Calculated properties

CdMg2Te3 (space group Cc), ion: Mg, by: interstitial, directions: 1
functional: a search for hops corrected in HSE06 (with a learned potential, which alone relaxed some or all structures)
E_m (Mg_i, lowest-barrier path, HSE06): 0.71 eV